Calculated properties

ZrGeO4 (R-3m)
functional: r²SCAN
remark: doubtful
hole effective mass (harmonic mean over directions): 2.533 m_e

In8SeSTe6 (Cmm2), pressure: 2 GPa
functional: PET-MAD-S 1.6 (machine-learned potential)
V/N: 29.1 Å^3/atom

TaGe2 (P6222)
functional: PET-OMat-S (machine-learned potential)
min. optical phonon freq. at Γ (imag. as negative): 83.57 cm^-1

K4TiSe4 (P-43m)
functional: PBEsol
V/N: 31.9 Å^3/atom